- AcAgS2 (R-3m): r2SCAN+rVV10 volume 33.6 Å³ per atom